When orthorhombic TaNb3V4Al4 [Pmm2] (-0.5% (001) biaxial strain) is calculated with r²SCAN+SOC, the density of states within about 0.4 eV of the Fermi level is 0.798 states/eV per atom, the energy relative to the unstrained cell is 0.836 meV/atom and the mean in-plane stress, positive in tension is -1.609 GPa.

We ran r²SCAN on monoclinic Pt10InSn [C2/m] and found that its density of states within about 0.4 eV of the Fermi level is 0.793 states/eV per atom, its highest zone-centre vibration of the computed cell is 187.3 cm⁻¹ and its energy of mixing from Pt5In and Pt5Sn in the C2/m structure is -2.931 meV/atom.

When monoclinic Cu10AgAu [C2/m] is calculated with r²SCAN, the density of states within about 0.4 eV of the Fermi level is 0.292 states/eV per atom, the highest zone-centre vibration of the computed cell is 243.1 cm⁻¹ and the energy of mixing from Cu5Au and Cu5Ag in the Cmmm structure is -0.855 meV/atom.

We ran LDA on trigonal Ge4TeSSe6 [P3m1] and found that its density of states within about 0.4 eV of the Fermi level is 0.388 states/eV per atom and its highest zone-centre vibration of the computed cell is 308.3 cm⁻¹.

When trigonal ZrTa2Rh9 [P-3m1] is calculated with HSE06, the density of states within about 0.4 eV of the Fermi level is 0.409 states/eV per atom, the shear modulus (Hill average) is 161.5 GPa, the Young's modulus (Hill average) is 405.5 GPa, the highest zone-centre vibration of the computed cell is 263.2 cm⁻¹, the energy of mixing from TaRh3 and ZrRh3 in the Pm-3m structure is -6.382 meV/atom and the Poisson's ratio (Hill average) is 0.255.

When monoclinic In2B5N4As3 [Cm] is calculated with AM05, the density of states within about 0.4 eV of the Fermi level is 0.184 states/eV per atom.

We ran HSE12s on monoclinic Hf10PbSi [C2/m] (cell parameters taken from Ti10PbSi) and found that its density of states within about 0.4 eV of the Fermi level is 0.651 states/eV per atom.

We ran PBEsol+SOC on monoclinic MnVCo6Si4 [C2/m] and found that its density of states within about 0.4 eV of the Fermi level is 0.770 states/eV per atom, its largest spin moment on one atom is 3.061 μB and its largest orbital moment on one atom, in size is 0.029 μB.